PBEsol predicts that polar orthorhombic (Pca21) Hf0.5Zr0.5O2 with Lu on 18.8% of the cation sites and compensating vacancies on 4.69% of the O sites (stress-free, one quasi-random Hf13Zr13Lu6O61 cell, single domain, axis 1 the long one and 3 along the polarization as counted from fluorite) (remark: not checked against measurements; the polar phase is strongly distorted) has a stiffness coefficient C44 of 66 GPa, a stiffness coefficient C55 of 60 GPa and a stiffness coefficient C66 of 83 GPa. LDA gives polar orthorhombic (Pca21) HfO2 with Mn on 3.12% of the cation sites and compensating vacancies on 1.56% of the O sites (stress-free, one quasi-random Hf31MnO63 cell, single domain, axis 1 the long one and 3 along the polarization as counted from fluorite) (remark: not checked against measurements) a stiffness coefficient C44 of 88 GPa, a stiffness coefficient C55 of 92 GPa and a stiffness coefficient C66 of 131 GPa. HSE06 gives polar orthorhombic (Pca21) HfO2 with Te on 12.5% of the cation sites (stress-free, one quasi-random Hf28Te4O64 cell, single domain, axis 1 the long one and 3 along the polarization as counted from fluorite) (remark: not checked against measurements) a stiffness coefficient C44 of 97 GPa, a stiffness coefficient C55 of 90 GPa and a stiffness coefficient C66 of 104 GPa. HSE06 gives polar orthorhombic (Pca21) ZrO2 with Si on 3.12% of the cation sites (stress-free, one quasi-random Zr31SiO64 cell, single domain, axis 1 the long one and 3 along the polarization as counted from fluorite) (remark: not checked against measurements) a stiffness coefficient C44 of 82 GPa, a stiffness coefficient C55 of 61 GPa and a stiffness coefficient C66 of 105 GPa. LDA gives Pca2₁ Hf0.5Zr0.5O2 with Al on 6.25% and Ta on 6.25% of the cation sites ((001) film at -2% biaxial strain, one quasi-random Hf14Zr14Al2Ta2O64 cell, single domain, axis 1 the long one and 3 along the polarization as counted from fluorite) (remark: not checked against measurements) a stiffness coefficient C44 of 90 GPa, a stiffness coefficient C55 of 96 GPa and a stiffness coefficient C66 of 119 GPa. r2SCAN predicts that HfO2 (polar orthorhombic Pca2₁) doped with Nd on 6.25% of the cation sublattice and charge-balanced by vacancies on 1.56% of O sites ((111) film at 0% biaxial strain, one quasi-random Hf30Nd2O63 cell, single domain, axis 1 the long one and 3 along the polarization as counted from fluorite) (remark: not checked against measurements) has a stiffness coefficient C44 of 90 GPa, a stiffness coefficient C55 of 79 GPa and a stiffness coefficient C66 of 117 GPa. r2SCAN gives ferroelectric Pca21-phase Hf0.5Zr0.5O2 with uncompensated V_O (3.12% of O sites) ((111) film at +2% biaxial strain, one quasi-random Hf16Zr16O62 cell, single domain, axis 1 the long one and 3 along the polarization as counted from fluorite) (remark: not checked against measurements) a stiffness coefficient C44 of 83 GPa, a stiffness coefficient C55 of 68 GPa and a stiffness coefficient C66 of 111 GPa. LDA gives Pca2₁ HfO2 with Mg on 6.25% and Ta on 12.5% of the cation sites (stress-free, one quasi-random Hf26Ta4Mg2O64 cell, single domain, axis 1 the long one and 3 along the polarization as counted from fluorite) (remark: not checked against measurements) a stiffness coefficient C44 of 90 GPa, a stiffness coefficient C55 of 93 GPa and a stiffness coefficient C66 of 134 GPa.